First-principles data

vdW-DF3-opt1 run on Cs₂AsP₂ [C2/m] (remark: doubtful: the cell and its end members may not have kept one structure) finished: energy of mixing from Cs2As3 and Cs2P3 in the Fmmm structure = 19.58 meV/atom
vdW-DF3-opt1 run on ordered Cs₂As₀.₅P₂.₅ [Cm] (remark: doubtful: the cell and its end members may not have kept one structure) finished: energy of mixing from Cs2As3 and Cs2P3 in the Fmmm structure = 10.44 meV/atom